Calculated properties

hexagonal NaMnTiI7 (space group P63mc) by PBE => ΔEf -0.69 eV per atom